Relaxed structures from a DFT study of Si on Sb's site at the Ga core of the 90° Shockley partial in GaSb (F-43m)

They can include metastable forms and reference structures, such as a clean host or a free molecule. Learned potentials proposed many of the starting structures, and made any amorphous part.

The defect in the dipole's cell (Ga288Sb287Si, charge +1), relaxed in r2SCAN:
576
Lattice="21.2393 -21.3152 0.0118 23.7565 21.3152 -0.032 0 0 17.3492" pbc="T T T"
Ga 19.484 -13.746 0.006
Sb 11.883 -11.098 0.014
Sb 19.444 -11.085 0.009
Sb 26.922 -11.077 0.001
Ga 21.953 -10.204 0.006
Sb 29.429 -7.568 0.003
Sb 21.983 -7.545 0.013
Ga 24.491 -6.656 0.009
Ga 31.919 -6.701 0.021
Ga 16.979 -6.64 0.01
Sb 31.967 -4.051 0.019
Sb 17.094 -3.98 0.014
Sb 24.606 -3.996 0.012
Ga 19.643 -3.106 0.017
Ga 27.117 -3.1 0.001
Sb 3.714 -0.471 0.011
Ga 22.486 0.453 0.012
Sb 22.842 3.098 0.013
Sb 38.353 3.062 -0.001
Sb 15.498 3.201 0.026
Ga 17.977 4.037 0.019
Ga 25.37 4.004 0.005
Ga 40.848 4.02 -0.019
Sb 33.098 6.601 0.019
Sb 18.058 6.673 0.017
Sb 25.495 6.661 0.002
Ga 28.018 7.54 0.002
Ga 35.629 7.521 -0.012
Ga 20.543 7.554 0.005
Sb 13.127 10.183 -0.011
Sb 20.57 10.202 0.005
Sb 28.06 10.203 -0.006
Ga 15.612 11.047 0.031
Ga 23.056 11.098 -0.008
Ga 30.578 11.085 0.004
Sb 23.017 13.755 -0.014
Sb 30.554 13.754 -0.018
Ga 18.056 14.573 -0.015
Ga 25.508 14.642 -0.022
Ga 20.405 18.182 -0.024
Sb 19.96 -0.457 0.051
Ga 33.073 3.907 0.067
Sb 15.585 13.683 0.07
Ga 34.468 -3.261 0.189
Ga 14.865 0.65 0.414
Sb 34.989 -0.681 0.693
Ga 12.601 0.6 1.545
Sb 37.629 -0.657 1.911
Sb 13.202 -3.816 2.038
Sb 11.907 3.152 2.014
Sb 28.192 -14.618 2.145
Ga 13.164 -6.515 2.111
Sb 31.101 -0.5 2.124
Ga 26.268 0.458 2.102
Ga 42.514 0.472 2.129
Sb 4.593 3.109 2.148
Ga 7.032 4.06 2.082
Ga 9.426 7.579 2.108
Sb 21.653 17.286 2.143
Ga 24.122 18.19 2.135
Sb 23.779 20.85 2.14
Sb 18.39 -18.192 2.169
Ga 20.878 -17.291 2.169
Sb 20.753 -14.639 2.17
Ga 15.657 -13.793 2.174
Ga 23.244 -13.751 2.165
Sb 15.651 -11.104 2.169
Sb 23.202 -11.098 2.17
Sb 30.633 -11.107 2.155
Ga 33.129 -10.285 2.165
Ga 10.624 -10.167 2.184
Ga 18.175 -10.205 2.181
Ga 25.691 -10.203 2.172
Sb 33.115 -7.66 2.169
Sb 25.715 -7.552 2.175
Sb 10.638 -7.469 2.165
Sb 18.21 -7.532 2.193
Ga 20.738 -6.657 2.184
Ga 28.209 -6.675 2.167
Sb 5.429 -4.009 2.173
Sb 20.858 -3.995 2.196
Sb 28.302 -4.019 2.169
Ga 38.006 -3.273 2.165
Ga 30.796 -3.157 2.19
Ga 7.947 -3.129 2.205
Ga 23.386 -3.096 2.178
Ga 15.834 -3.043 2.158
Sb 7.505 -0.47 2.157
Sb 23.714 -0.447 2.167
Ga 4.946 0.458 2.164
Sb 19.131 3.095 2.193
Sb 26.631 3.103 2.159
Ga 36.936 3.859 2.161
Ga 21.632 3.993 2.184
Ga 29.204 3.964 2.163
Ga 14.309 4.158 2.159
Sb 21.755 6.648 2.174
Sb 29.294 6.638 2.161
Sb 36.886 6.568 2.15
Sb 14.356 6.763 2.178
Ga 31.84 7.5 2.201
Ga 16.852 7.563 2.186
Ga 24.254 7.552 2.17
Sb 16.857 10.194 2.194
Sb 24.297 10.21 2.165
Sb 31.869 10.195 2.171
Ga 19.333 11.086 2.174
Ga 26.802 11.098 2.16
Sb 19.292 13.732 2.169
Sb 26.775 13.759 2.151
Ga 21.765 14.633 2.157
Ga 29.282 14.645 2.153
Ga 35.589 -6.814 2.279
Sb 16.314 -0.425 2.337
Ga 18.83 0.447 2.259
Sb 34.288 3.008 2.29
Sb 35.561 -4.184 2.377
Ga 33.548 0.443 2.609
Si 12.504 -0.358 3.884
Ga 12.085 -2.76 4.224
Sb 41.23 -0.465 4.234
Ga 29.867 0.446 4.244
Ga 38.654 0.452 4.195
Ga 10.774 4.08 4.209
Sb 22.132 -18.203 4.336
Ga 24.603 -17.296 4.332
Sb 24.482 -14.651 4.336
Sb 16.971 -14.649 4.336
Ga 19.482 -13.758 4.337
Ga 26.959 -13.764 4.329
Sb 11.883 -11.109 4.346
Sb 19.447 -11.098 4.341
Sb 26.91 -11.12 4.336
Ga 29.392 -10.253 4.325
Ga 14.392 -10.155 4.325
Ga 21.955 -10.214 4.34
Sb 21.988 -7.556 4.344
Sb 29.383 -7.622 4.335
Sb 14.41 -7.46 4.301
Ga 31.882 -6.85 4.338
Ga 24.49 -6.658 4.341
Ga 9.391 -6.507 4.336
Sb 31.88 -4.234 4.334
Sb 24.606 -4.003 4.339
Sb 9.451 -3.792 4.321
Ga 4.116 -3.139 4.335
Ga 27.11 -3.109 4.333
Sb 3.757 -0.476 4.325
Sb 27.378 -0.455 4.309
Ga 1.246 0.461 4.316
Sb 15.409 3.061 4.299
Sb 22.861 3.1 4.345
Sb 38.321 3.096 4.314
Sb 8.254 3.287 4.301
Ga 25.389 4.003 4.33
Ga 40.844 4.007 4.298
Sb 10.66 6.715 4.271
Sb 25.512 6.666 4.331
Ga 20.518 7.523 4.341
Ga 35.629 7.506 4.329
Ga 13.133 7.601 4.344
Ga 28.037 7.556 4.326
Sb 13.117 10.223 4.347
Sb 20.558 10.177 4.337
Sb 28.088 10.229 4.323
Ga 23.044 11.085 4.334
Ga 30.612 11.136 4.329
Sb 23.01 13.743 4.327
Sb 30.623 13.826 4.314
Ga 18.055 14.594 4.347
Ga 25.5 14.631 4.319
Sb 25.384 17.289 4.307
Ga 20.412 18.198 4.308
Ga 16.957 -6.603 4.36
Sb 39.219 -4.073 4.359
Sb 17.033 -3.932 4.376
Ga 19.608 -3.088 4.361
Sb 19.966 -0.442 4.45
Ga 14.861 0.393 4.43
Ga 22.521 0.451 4.373
Ga 8.237 0.691 4.361
Sb 30.432 3.061 4.359
Ga 17.901 3.966 4.354
Sb 18.027 6.626 4.352
Sb 33.092 6.591 4.402
Ga 15.621 11.031 4.371
Sb 15.604 13.658 4.41
Ga 34.289 -3.289 4.543
Ga 33.055 3.895 4.465
Sb 33.798 -0.696 5.067
Ga 11.77 0.641 5.929
Sb 31.147 -0.671 6.264
Sb 13.203 -3.839 6.438
Sb 37.665 -0.505 6.426
Ga 42.493 0.459 6.408
Sb 11.885 3.225 6.43
Sb 23.804 20.865 6.446
Sb 18.365 -18.202 6.503
Ga 20.862 -17.304 6.504
Sb 20.741 -14.649 6.51
Sb 28.198 -14.607 6.512
Ga 23.236 -13.764 6.509
Ga 15.704 -13.739 6.504
Sb 15.674 -11.068 6.49
Sb 23.191 -11.11 6.512
Sb 30.637 -11.103 6.492
Ga 10.624 -10.171 6.513
Ga 18.196 -10.195 6.507
Ga 25.68 -10.22 6.503
Ga 33.123 -10.248 6.529
Sb 25.697 -7.571 6.511
Sb 33.111 -7.623 6.535
Sb 10.636 -7.473 6.506
Sb 18.229 -7.534 6.507
Ga 20.753 -6.657 6.512
Ga 28.19 -6.711 6.506
Ga 13.164 -6.536 6.478
Sb 28.251 -4.069 6.509
Sb 5.443 -4.009 6.493
Sb 20.874 -4 6.51
Ga 30.741 -3.272 6.482
Ga 37.964 -3.169 6.507
Ga 7.963 -3.124 6.456
Ga 23.401 -3.102 6.51
Sb 23.742 -0.454 6.526
Ga 4.939 0.464 6.481
Ga 26.251 0.476 6.5
Sb 4.609 3.116 6.484
Sb 19.117 3.089 6.524
Sb 26.613 3.118 6.509
Ga 21.63 3.986 6.509
Ga 29.165 4.002 6.498
Ga 37.041 3.99 6.521
Ga 7.046 4.074 6.523
Ga 14.38 4.069 6.484
Sb 21.756 6.647 6.509
Sb 14.354 6.701 6.5
Sb 29.279 6.666 6.504
Sb 36.952 6.657 6.496
Ga 16.843 7.548 6.521
Ga 24.26 7.545 6.5
Ga 31.817 7.54 6.537
Ga 9.438 7.578 6.454
Sb 16.854 10.184 6.54
Sb 24.303 10.206 6.499
Sb 31.861 10.222 6.508
Ga 19.336 11.067 6.506
Ga 26.809 11.093 6.493
Sb 19.305 13.71 6.5
Sb 26.781 13.757 6.484
Ga 21.768 14.644 6.493
Ga 29.29 14.642 6.479
Sb 21.66 17.302 6.481
Ga 24.132 18.204 6.476
Ga 35.598 -6.802 6.583
Sb 35.568 -4.172 6.649
Ga 15.794 -2.996 6.569
Sb 7.48 -0.467 6.569
Ga 18.626 0.454 6.592
Sb 34.521 3.062 6.633
Sb 16.003 -0.331 6.733
Ga 35.238 0.49 6.942
Sb 11.152 -0.439 8.301
Ga 30.129 0.448 8.547
Ga 38.903 0.438 8.544
Sb 14.44 -7.504 8.629
Ga 11.752 -3.058 8.556
Sb 27.542 -0.458 8.603
Sb 41.387 -0.467 8.612
Sb 30.469 3.09 8.638
Ga 10.712 4.117 8.624
Sb 10.664 6.737 8.625
Sb 25.423 17.317 8.641
Sb 22.132 -18.206 8.669
Ga 24.606 -17.308 8.673
Sb 24.494 -14.652 8.673
Sb 16.975 -14.634 8.678
Ga 19.484 -13.746 8.682
Ga 26.958 -13.72 8.674
Sb 11.882 -11.096 8.687
Sb 19.444 -11.085 8.683
Sb 26.924 -11.079 8.673
Ga 14.403 -10.185 8.661
Ga 21.953 -10.204 8.681
Ga 29.415 -10.208 8.659
Sb 29.428 -7.564 8.675
Sb 21.983 -7.545 8.687
Ga 24.491 -6.656 8.682
Ga 31.919 -6.701 8.696
Ga 9.313 -6.634 8.68
Ga 16.981 -6.642 8.676
Sb 31.965 -4.051 8.694
Sb 39.21 -4.099 8.652
Sb 9.234 -3.966 8.677
Sb 17.101 -3.981 8.672
Sb 24.606 -3.995 8.684
Ga 4.166 -3.107 8.675
Ga 19.651 -3.105 8.682
Ga 27.117 -3.099 8.675
Sb 19.984 -0.457 8.681
Sb 3.842 -0.442 8.709
Ga 1.273 0.456 8.663
Ga 8.683 0.5 8.722
Ga 22.504 0.456 8.664
Sb 8.293 3.145 8.656
Sb 22.849 3.102 8.681
Sb 38.353 3.064 8.673
Sb 15.532 3.242 8.703
Ga 33.071 3.908 8.742
Ga 25.374 4.008 8.676
Ga 40.849 4.022 8.655
Ga 18.009 4.061 8.698
Sb 33.097 6.601 8.694
Sb 18.075 6.694 8.693
Sb 25.499 6.666 8.675
Ga 28.021 7.545 8.676
Ga 35.627 7.522 8.662
Ga 13.149 7.574 8.669
Ga 20.558 7.569 8.681
Sb 13.131 10.197 8.669
Sb 20.581 10.215 8.68
Sb 28.065 10.209 8.67
Ga 15.617 11.054 8.708
Ga 23.067 11.111 8.667
Ga 30.583 11.092 8.68
Sb 15.587 13.689 8.746
Sb 23.031 13.768 8.661
Sb 30.562 13.763 8.661
Ga 18.059 14.577 8.66
Ga 25.524 14.657 8.655
Ga 20.406 18.183 8.651
Ga 34.466 -3.261 8.863
Ga 14.969 0.68 9.053
Sb 34.984 -0.681 9.368
Ga 12.709 0.672 10.111
Sb 37.624 -0.656 10.584
Sb 13.245 -3.873 10.693
Sb 11.896 3.158 10.744
Sb 18.395 -18.19 10.84
Ga 20.885 -17.291 10.842
Sb 20.756 -14.639 10.843
Sb 28.198 -14.616 10.825
Ga 15.656 -13.79 10.847
Ga 23.248 -13.753 10.84
Sb 15.649 -11.1 10.84
Sb 23.203 -11.099 10.844
Sb 30.63 -11.089 10.827
Ga 33.131 -10.279 10.845
Ga 25.692 -10.203 10.846
Sb 33.116 -7.656 10.846
Sb 25.714 -7.551 10.849
Sb 10.64 -7.473 10.847
Ga 28.208 -6.674 10.842
Ga 13.18 -6.56 10.774
Sb 28.299 -4.018 10.844
Ga 38.004 -3.27 10.839
Ga 15.872 -3.049 10.829
Sb 31.096 -0.499 10.8
Sb 23.71 -0.444 10.835
Ga 26.264 0.458 10.774
Ga 42.531 0.475 10.788
Sb 4.604 3.1 10.829
Sb 26.63 3.103 10.833
Ga 36.934 3.86 10.835
Ga 29.202 3.963 10.837
Ga 7.033 4.064 10.802
Ga 14.305 4.159 10.835
Sb 29.293 6.638 10.836
Sb 36.885 6.569 10.824
Sb 21.767 6.658 10.85
Ga 9.423 7.603 10.786
Ga 24.264 7.562 10.845
Sb 24.308 10.222 10.84
Sb 31.869 10.195 10.847
Ga 19.338 11.091 10.849
Ga 26.812 11.114 10.836
Sb 19.296 13.737 10.843
Sb 26.793 13.778 10.828
Ga 21.77 14.638 10.83
Ga 29.302 14.678 10.831
Sb 21.661 17.291 10.815
Ga 24.13 18.196 10.806
Sb 23.804 20.858 10.79
Ga 10.624 -10.17 10.861
Ga 18.174 -10.204 10.853
Sb 18.208 -7.531 10.864
Ga 20.737 -6.655 10.857
Sb 5.468 -3.969 10.855
Sb 20.859 -3.992 10.867
Ga 30.794 -3.157 10.865
Ga 23.386 -3.094 10.85
Ga 7.978 -3.028 10.881
Ga 18.913 0.448 10.899
Ga 5.12 0.462 10.883
Sb 19.156 3.103 10.867
Ga 21.65 4.002 10.857
Sb 14.363 6.766 10.861
Ga 31.839 7.499 10.876
Ga 16.858 7.568 10.862
Sb 16.861 10.199 10.871
Ga 35.59 -6.811 10.955
Sb 7.721 -0.355 11.033
Sb 16.425 -0.434 10.951
Sb 34.287 3.008 10.964
Sb 35.56 -4.181 11.053
Ga 33.544 0.443 11.285
Sb 12.695 -0.394 12.603
Ga 12.084 -2.988 12.909
Sb 41.235 -0.463 12.893
Ga 29.86 0.445 12.921
Ga 38.658 0.454 12.862
Ga 10.676 4.127 12.921
Sb 10.664 6.75 12.938
Sb 22.132 -18.202 13.009
Ga 24.605 -17.3 13.009
Sb 24.485 -14.653 13.009
Sb 16.971 -14.645 13.01
Ga 19.483 -13.757 13.009
Ga 26.96 -13.761 13.006
Sb 11.884 -11.112 13.022
Sb 19.446 -11.096 13.014
Sb 26.908 -11.118 13.01
Ga 14.395 -10.161 13.003
Ga 21.955 -10.212 13.013
Ga 29.389 -10.249 13.002
Sb 21.985 -7.553 13.019
Sb 29.381 -7.618 13.011
Sb 14.413 -7.469 12.983
Ga 31.881 -6.847 13.014
Ga 24.489 -6.657 13.015
Ga 16.958 -6.608 13.035
Ga 9.389 -6.51 13.02
Sb 31.879 -4.232 13.009
Sb 39.221 -4.07 13.032
Sb 24.603 -4.001 13.015
Sb 9.418 -3.798 13.015
Ga 4.117 -3.12 13.005
Ga 19.618 -3.086 13.037
Ga 27.108 -3.11 13.009
Sb 3.768 -0.459 12.973
Sb 27.368 -0.455 12.987
Ga 1.257 0.462 12.97
Sb 15.445 3.096 12.975
Sb 22.865 3.102 13.022
Sb 30.43 3.059 13.034
Sb 38.323 3.097 12.986
Sb 8.218 3.227 12.991
Ga 17.929 3.985 13.027
Ga 25.391 4.003 13.007
Ga 40.846 4.01 12.97
Sb 18.04 6.639 13.028
Sb 25.514 6.667 13.006
Ga 20.528 7.532 13.016
Ga 35.629 7.503 13.004
Ga 13.138 7.607 13.026
Ga 28.037 7.557 13.001
Sb 13.124 10.228 13.025
Sb 20.563 10.184 13.011
Sb 28.088 10.23 12.998
Ga 15.625 11.036 13.048
Ga 23.048 11.091 13.008
Ga 30.611 11.136 13.005
Sb 23.014 13.747 13
Sb 30.622 13.825 12.992
Ga 18.058 14.597 13.021
Ga 25.503 14.638 12.992
Sb 25.389 17.295 12.978
Ga 20.413 18.2 12.978
Sb 17.045 -3.936 13.055
Sb 19.979 -0.44 13.128
Ga 15.177 0.422 13.109
Ga 22.529 0.452 13.051
Ga 33.054 3.893 13.139
Sb 33.091 6.589 13.077
Sb 15.607 13.662 13.085
Ga 34.289 -3.287 13.219
Ga 8.829 0.663 13.328
Sb 33.796 -0.695 13.743
Ga 11.091 0.657 14.404
Sb 31.145 -0.671 14.939
Sb 37.671 -0.504 15.098
Ga 42.485 0.458 15.07
Sb 11.829 3.148 15.057
Ga 9.431 7.581 15.124
Ga 24.124 18.201 15.145
Sb 23.788 20.863 15.094
Sb 18.362 -18.202 15.176
Ga 20.858 -17.303 15.175
Sb 20.74 -14.648 15.183
Sb 28.192 -14.609 15.188
Ga 23.235 -13.763 15.179
Ga 15.705 -13.737 15.181
Sb 15.673 -11.065 15.172
Sb 23.19 -11.108 15.185
Sb 30.634 -11.1 15.168
Ga 10.623 -10.178 15.189
Ga 18.196 -10.193 15.183
Ga 25.679 -10.218 15.178
Ga 33.121 -10.248 15.203
Sb 25.696 -7.57 15.186
Sb 33.111 -7.623 15.21
Sb 10.636 -7.482 15.185
Sb 18.227 -7.531 15.187
Ga 20.751 -6.654 15.189
Ga 28.19 -6.712 15.183
Ga 13.168 -6.556 15.172
Sb 28.25 -4.069 15.185
Sb 5.426 -4.016 15.163
Sb 20.872 -3.997 15.192
Sb 13.213 -3.866 15.167
Ga 30.74 -3.272 15.158
Ga 37.965 -3.169 15.18
Ga 7.92 -3.067 15.154
Ga 23.399 -3.1 15.188
Ga 15.806 -3.005 15.246
Sb 23.729 -0.452 15.215
Sb 7.327 -0.449 15.197
Ga 4.854 0.456 15.182
Ga 26.242 0.475 15.182
Sb 4.596 3.115 15.166
Sb 19.119 3.086 15.201
Sb 26.611 3.116 15.187
Ga 14.317 4.004 15.159
Ga 21.63 3.984 15.187
Ga 29.163 4 15.174
Ga 37.043 3.989 15.195
Ga 7.038 4.074 15.174
Sb 21.754 6.644 15.185
Sb 14.337 6.652 15.171
Sb 29.278 6.664 15.18
Sb 36.953 6.656 15.171
Ga 16.822 7.526 15.196
Ga 24.257 7.541 15.175
Ga 31.816 7.537 15.212
Sb 16.845 10.166 15.214
Sb 24.299 10.201 15.173
Sb 31.86 10.218 15.182
Ga 19.328 11.056 15.18
Ga 26.804 11.088 15.167
Sb 19.299 13.702 15.174
Sb 26.773 13.75 15.158
Ga 21.763 14.639 15.166
Ga 29.278 14.639 15.153
Sb 21.654 17.297 15.153
Ga 35.599 -6.801 15.258
Sb 35.569 -4.171 15.323
Ga 18.654 0.448 15.289
Sb 34.523 3.061 15.307
Sb 16.047 -0.348 15.472
Ga 35.243 0.49 15.615
Sb 11.095 -0.392 16.928
Ga 11.714 -2.998 17.236
Ga 30.13 0.449 17.222
Ga 38.907 0.435 17.219
Ga 10.69 4.091 17.237
Sb 22.118 -18.205 17.346
Ga 24.591 -17.301 17.337
Sb 24.487 -14.648 17.348
Ga 26.953 -13.717 17.341
Ga 14.402 -10.18 17.347
Ga 29.415 -10.213 17.339
Sb 14.436 -7.497 17.329
Ga 9.304 -6.637 17.349
Sb 39.209 -4.102 17.326
Sb 9.219 -3.972 17.334
Ga 4.136 -3.126 17.34
Sb 27.543 -0.459 17.279
Sb 41.393 -0.467 17.285
Ga 8.604 0.444 17.301
Ga 1.189 0.45 17.342
Sb 8.273 3.111 17.305
Sb 30.47 3.09 17.313
Sb 10.653 6.714 17.29
Ga 13.138 7.557 17.331
Sb 25.398 17.3 17.315
Sb 16.975 -14.636 17.353
